| Compound | Space group | System | Theory | Remark | Result |
|---|---|---|---|---|---|
| ordered Hg<sub>0.25</sub>Zn<sub>0.75</sub>S | Amm2 | - | WC | - | volume 20.5 Å^3/atom |
| CaRuB | P4/nmm | (100) surface, 9.9 Å film | r2SCAN+SOC | - | vacuum work function 3.51 eV |
| Ga<sub>6</sub>Al<sub>2</sub>N<sub>3</sub>As<sub>5</sub> | P1 | neutral vacancy on the gallium sublattice (site 4 of 6), relative to the pure elements, supercell of 32 atoms | DFT-LDA | doubtful: it includes the strain energy of another functional's geometry | ΔE<sub>f</sub> 1.82 eV |
| (100)-oriented BaCrS<sub>2</sub> surface | P4/nmm | 11.4 Å thick film | HSE06 hybrid DFT | doubtful | calculated energy gap 0.91 eV |
| MoVTe<sub>4</sub> | Cm | - | DFT-LDA | doubtful: it includes the strain energy of another functional's geometry | ΔE<sub>f</sub> -0.30 eV atom⁻¹ |
| IrNi6Cu | P4/mmm | Pt substituting for Ni (next to 4 Ir and 8 Ni), 1 in 24 | BEEF-vdW | doubtful: it includes the strain energy of another functional's geometry | substitution energy E<sub>sub</sub> 0.06 eV |
| Ca<sub>2</sub>GeO<sub>4</sub> | Fddd | - | DFT (PBEsol) | - | bulk modulus B<sub>0</sub> 98 GPa |
| La3PSe2 | Immm | neutral P vacancy, 30-atom cell | r2SCAN meta-GGA | - | average outward movement of the atoms coordinating the defect site 0.108 Å; largest atomic shift in the host crystal 0.131 Å |
| Hf<sub>6</sub>CN | P-31c | zirconium on the hafnium site, on 1 of 24 sublattice sites | DFT (PBEsol) | - | substitution energy E<sub>sub</sub> 0.02 eV |
| La<sub>5</sub>Ge<sub>2</sub>Sb | Fmmm | neutral vacancy on the antimony sublattice, 32-atom simulation cell | r2SCAN meta-GGA | - | average outward movement of the atoms coordinating the defect site -0.010 Å; largest atomic shift in the host crystal 0.821 Å |
| Li2B2S5 | Cmcm | C substituting for B, 1 in 8 | HSE06 hybrid DFT | - | substitution energy E<sub>sub</sub> 3.37 eV |
| MgZn<sub>5</sub>SSe<sub>5</sub> | Pm | neutral vacancy on the zinc sublattice (site 1 of 5), 24-atom simulation cell | DFT-LDA | doubtful | net spin magnetisation per cell 0.046 μ_B |
| SiGe<sub>3</sub>S<sub>4</sub>Se<sub>4</sub> | P1 | - | r2SCAN+D3(BJ) | - | conduction-band effective mass 0.93 m₀ |
| CoPt<sub>3</sub>Ni<sub>3</sub> | - | (010) surface slab, ~7 Å thick, indexed on the ordered crystal's axes, outermost Pt replaced by Au | r2SCAN meta-GGA | - | total magnetic moment per atom 0.77 μB/atom |
| Pt<sub>3</sub>NiCuAl<sub>3</sub> | R3 | neutral antisite platinum on the nickel sublattice, relative to the pure elements, supercell of 32 atoms | MACE-MPA-0 (machine-learned potential) | - | ΔE<sub>f</sub> -0.87 eV |
| (010)-oriented Sc<sub>2</sub>Ru<sub>3</sub>Al surface | Cmmm | 19.7 Å thick film | HSE06 hybrid DFT | - | calculated energy gap 0.00 eV |
| CaPtAuAl<sub>2</sub> | Fmm2 | - | r2SCAN meta-GGA | - | volume 19.5 Å^3/atom |
| WMo3Se4Te4 | Cm | sheet, 2 layers | rVV10 | - | conduction-band effective mass 0.60 m₀ |
| SrGe<sub>2</sub>I<sub>6</sub> | - | neutral vacancy on the iodine sublattice (next to 3 Ge) in a sheet, relative to the pure elements, supercell of 27 atoms | DFT (PBEsol) | - | ΔE<sub>f</sub> 2.59 eV |
| Mg<sub>3</sub>N<sub>2</sub> | Ia-3 | iron on the magnesium site, on 1 of 24 sublattice sites | r2SCAN meta-GGA | - | substitution energy E<sub>sub</sub> 2.12 eV |
| ScPdAg | I4mm | cobalt on the palladium site, on 1 of 9 sublattice sites | BEEF-vdW | doubtful: it includes the strain energy of another functional's geometry | substitution energy E<sub>sub</sub> 1.67 eV |
| GaAl4PAs4 | Cm | (010) surface, 6.0 Å film | HSE06 hybrid DFT | - | calculated direct band gap 1.213 eV |
| RhPtNi<sub>2</sub> | I-4m2 | - | DFT (PBEsol) | - | ΔE<sub>f</sub> -0.02 eV atom⁻¹ |
| β-NbPt<sub>3</sub> | - | - | GAM | - | electronic density of states near the Fermi level (within about 0.4 eV) 0.548 states/eV per atom |
| TaW<sub>5</sub>Mo<sub>6</sub> | Immm | - | optB88-vdW | - | electronic density of states near the Fermi level (within about 0.4 eV) 0.502 states/eV per atom |
| ordered Ta<sub>0.2</sub>Nb<sub>0.8</sub>C | R-3m | neutral vacancy on the niobium sublattice (site 1 of 2), relative to the pure elements, supercell of 40 atoms | r2SCAN+SOC | doubtful: it includes the strain energy of another functional's geometry | ΔE<sub>f</sub> 4.42 eV |
| CoAgCu2 | R3m | (11-20) surface, 3.9 Å film | HSE06 hybrid DFT | doubtful: it includes the strain energy of another functional's geometry | surface formation energy 1.16 J/m² |
| UNiB<sub>4</sub> | I4/mmm | phosphorus on the boron site (3-fold site), on 1 of 32 sublattice sites | DFT (PBEsol) | - | lattice parameter along the a axis 7.419 Å; c 8.490 Å; ⟨d<sub>NN</sub>⟩ (dopant site, 3-fold coordination) 1.928 Å; relative change in mean atomic volume 1.521 % |
| CoRh<sub>3</sub>Ni<sub>4</sub>Cu<sub>6</sub> | Pm | - | DFT (PBEsol) | - | electronic density of states near the Fermi level (within about 0.4 eV) 1.024 states/eV per atom; spin polarization around the Fermi energy -37.36 %; largest local magnetic moment (spin contribution) 1.544 μ_B; mixing enthalpy with respect to R-3m Co<sub>2</sub>Ni<sub>2</sub>Cu<sub>3</sub> and R-3m Rh<sub>2</sub>Ni<sub>2</sub>Cu<sub>3</sub> 3.084 meV atom⁻¹ |
| Ti<sub>3</sub>NbMn<sub>4</sub> | Pmmm | - | PBEsol+DMFT | - | highest long-lived on-site d-electron moment in the paramagnetic (PM) phase 0.366 μ_B; largest instantaneous d-shell magnetic moment 1.935 μ_B |
| NiAs-type PtSn | - | chromium on the tin site, on 1 of 16 sublattice sites | r2SCAN meta-GGA | - | substitution energy E<sub>sub</sub> 1.18 eV |
| ordered Al<sub>2</sub>Se<sub>0.5</sub>S<sub>2.5</sub> | Cm | - | rVV10 | - | directional harmonic mean hole mass ⟨1/m<sub>h</sub>*⟩⁻¹ 0.743 m₀; Hill-averaged shear modulus G<sub>H</sub> 19.45 GPa; isotropic Young's modulus in the Voigt–Reuss–Hill (VRH) scheme 50.71 GPa; maximum zone-centre phonon frequency ω<sub>max</sub> of the modelled cell 472.0 cm-1; mixing enthalpy with respect to Cmc21 Al<sub>2</sub>S<sub>3</sub> and Cmc21 Al<sub>2</sub>Se<sub>3</sub> 11.29 meV atom⁻¹; polycrystalline Poisson's ratio ν (Hill average) 0.304 |